Simulation summary

Formula; Space group; Case; Functional; Remark; Substitutional energy [eV]
Ni2CaP2O8; R-3; Na substitutional on Ca (Na_Ca), 1 out of 4; r2SCAN; -; 4.74
Ni; Fm-3m; In substituting for Ni, 1 in 27; r2SCAN; doubtful: it includes the strain energy of another functional's geometry; 0.53
MgCa2BaSi2O8; P-3; Fe substitutional on Si (Fe_Si), 1 out of 6; HSE06; doubtful: it includes the strain energy of another functional's geometry; 6.63
AlInB4N6; P3m1; Pb substitutional on Al (Pb_Al), 1 out of 4; PBEsol; -; 8.99
ThSi2-type YSi2; I4_1/amd; Pd substitutional on Si (Pd_Si), 1 out of 20; vdW-DF3-opt1; doubtful: it includes the strain energy of another functional's geometry; -2.41
SnZrHf2Se8; P2/m; As substitutional on Se (As_Se) (site 3 of 4), 1 out of 16; MS0; doubtful: it includes the strain energy of another functional's geometry; 1.76
CuBSe2; C2/m; I substitutional on Se (I_Se) (3-fold site), 1 out of 16; HSE06; doubtful: it includes the strain energy of another functional's geometry; 0.23
Fe3Te4; R-3; S substitutional on Te (S_Te) (3-fold site), 1 out of 16; GAM; doubtful: it includes the strain energy of another functional's geometry; -0.34
Bi8Se3; C2/m; Cl substitutional on Se (Cl_Se) (6-fold site), 1 out of 9; r2SCAN+D4; doubtful; -0.24
Zn2RbBO3Br2; R32; S substitutional on Br (S_Br), 1 out of 8; r2SCAN+D4; -; 2.89
ZrScSr2O6; C2/m; F substitutional on O (F_O) (3-fold site), 1 out of 18; PBEsol; -; -3.39
fluorite-type Sn2Pt; Fm-3m; Cr substitutional on Pt (Cr_Pt), 1 out of 8; revTPSS; doubtful: it includes the strain energy of another functional's geometry; 1.89
Al6Ni3Co2Rh; Amm2; Pd substitutional on Co (Pd_Co) (site 2 of 2), 1 out of 4; r2SCAN+rVV10; -; -0.71
Au7AgIn2Sn2; C2/m; Ga substituting for Sn, 1 in 4; r2SCAN; doubtful: it includes the strain energy of another functional's geometry; 0.17
scheelite-type WBaO4; -; Zr substitutional on Ba (Zr_Ba), 1 out of 4; HSE06; -; 5.03
PdScMg2; Cmcm; Ta substitutional on Sc (Ta_Sc), 1 out of 6; AM05; doubtful: it includes the strain energy of another functional's geometry; 2.13
Al12Cu3Ag; Fmmm; Au substitutional on Cu (Au_Cu) (next to 4 Ag and 8 Al), 1 out of 6; HSE06; -; -0.30
NiPt2Fe; P4/mmm; Cd substitutional on Ni (Cd_Ni), 1 out of 8; HSE06; -; 0.59
rock-salt PbTe; Fm-3m; Au substituting for Pb, 1 in 16; r2SCAN; -; 2.12
ZnNiIrTa; I-4m2; Fe substitutional on Ir (Fe_Ir), 1 out of 8; PBEsol; -; 0.95
pyrite-type GeN2; -; Te substitutional on Ge (Te_Ge), 1 out of 8; LDA; doubtful: it includes the strain energy of another functional's geometry; 5.26
Ti2Al; I4/mmm; Cd substituting for Al, 1 in 9; PET-OMAD-S (machine-learned potential); -; 0.73
PuCs2Cl6; P-3m1; Se substitutional on Cl (Se_Cl), 1 out of 18; MACE-MPA-0 (machine-learned potential); -; 2.48
Rh5PtAl6; C2/m; Pb substituting for Al (next to 6 Al, 2 Pt and 6 Rh), 1 in 18; r2SCAN; -; 3.85